Simulation summary

compound	system	theory	remark	pre-reaction adsorption energy, negative for a bound state [eV]	energy change of reaction, separated reactants to products after desorption [eV]	ΔE from separated reactants to adsorbed products, prior to desorption [eV]	E_des of the gaseous product [eV]
dimer-reconstructed Si(100)-(2×1) surface with each dimer atom capped by one F	etch step (*Si)SiF3 + HF(g) → *SiH + SiF4(g) (HF breaking the last Si-Si back bond; once the site has reacted with 2 F2; Ge in place of one of the site's Si neighbours), 1.18 nm² cell	r²SCAN+rVV10	not checked against measurements	-0.32	-1.32	-1.77	0.44